[r²SCAN] MgCr₂SnO₆ (space group R3): lowest optical phonon at the zone centre (negative if imaginary) = 202.2 cm⁻¹
[GGA-PBEsol] zinc blende BeSe, +1.5% shear strain between [001] and [110]: lowest optical phonon at the zone centre (negative if imaginary) = 505.6 cm⁻¹, mean lattice thermal conductivity at 300 K = 110.1 W/(m K), mean lattice thermal conductivity at 300 K with a single isotope of each element = 264.9 W/(m K)
[r2SCAN+D3(BJ)] BaYSe₂F (space group P4/mmm), -3% biaxial strain in the (001) plane: lowest optical phonon at the zone centre (negative if imaginary) = 41.48 cm⁻¹, mean electronic relative permittivity = 5.185, long-wavelength refractive index (mean over directions) = 2.277, birefringence (extraordinary less ordinary index) = -0.329
[PET-OMat-S (machine-learned potential)] Be₄CdTe₅ (space group I-4m2): lowest optical phonon at the zone centre (negative if imaginary) = 42.12 cm⁻¹
[r²SCAN] LiMgBO₃ (space group P-1), on the lattice of LiCdBO3: lowest optical phonon at the zone centre (negative if imaginary) = 99.26 cm⁻¹, mean electronic relative permittivity = 2.522, long-wavelength refractive index (mean over directions) = 1.588
[r²SCAN] LaLuY₂O₆ (space group Pm), -0.5% uniaxial strain along [100]: lowest optical phonon at the zone centre (negative if imaginary) = 81.84 cm⁻¹, mean electronic relative permittivity = 4.247, long-wavelength refractive index (mean over directions) = 2.061
[LDA] MgYAlGe2 (space group P3m1): lowest optical phonon at the zone centre (negative if imaginary) = 118.1 cm⁻¹
[GGA-PBEsol] InAsO₄ (space group I4₁/amd): lowest optical phonon at the zone centre (negative if imaginary) = 60.02 cm⁻¹, mean electronic relative permittivity = 4.136, long-wavelength refractive index (mean over directions) = 2.034, birefringence (extraordinary less ordinary index) = 0.147